We ran r²SCAN+rVV10 on ZrRh5Si (P4/mmm) and found that its DOS near E$_F$ (about ±0.4 eV) is 0.785 states/eV per atom.
We ran PBEsol on a chromium atom occupying an iron lattice site (next to 8 Fe) in cubic Fe$_9$Mn$_7$ (Pm$\bar{3}$m, cubic) (1/18 substitution) and found that its a is 5.553 angstrom, its doped-site bond distance d$_{avg}$, averaged over the 8 nearest neighbours is 2.403 angstrom and its relative change in volume per atom is 0.160 %.
When a tantalum atom occupying a hafnium lattice site in monoclinic hafnium tritelluride (P2$_1$/m, monoclinic) (1/8 substitution) is calculated with optB88-vdW (remark: doubtful: it includes the strain energy of another functional's geometry), the substitutional energy is 1.55 eV.
We ran PBEsol on a neutral vacancy on the gallium sublattice (site 6 of 6) in rhombohedral Ga$_6$InP$_7$ (R3m, rhombohedral) (calculated in a cell of 42 atoms) (remark: doubtful: the moment doesn't fit the electron count, so bands are partly filled on this k-mesh) and found that its net spin magnetisation per cell is 0.763 Bohr magnetons and its largest single-site spin moment (m$_{max}$) is 0.137 Bohr magnetons.
When rhombohedral KClF$_2$ (R$\bar{3}$m, rhombohedral) is calculated with PBEsol, the formation energy is -1.73 eV per atom.
When a nitrogen atom occupying a selenium lattice site in tetragonal Zn$_4$Zr$_3$Se (I4/mcm, tetragonal) (1/4 substitution) is calculated with PBEsol, the DOS near E$_F$ (about ±0.4 eV) is 0.475 states/eV per atom.
We ran r²SCAN+rVV10 on a neutral vacancy on the indium sublattice in cubic InCo$_4$Mn (F$\bar{4}$3m, cubic) (calculated in a cell of 24 atoms) (remark: doubtful) and found that its net spin magnetisation per cell is 43.6 Bohr magnetons.
We ran r²SCAN+D3(BJ) on orthorhombic AgBa$_2$O$_3$ (Immm, orthorhombic) and found that its DOS near E$_F$ (about ±0.4 eV) is 0.115 states/eV per atom.